Computed values

Compound; Theory; Interface energy [J/m²]
Pt2Si/Si(001) interface, with Cl segregated at the interface; r2SCAN meta-GGA; 0.49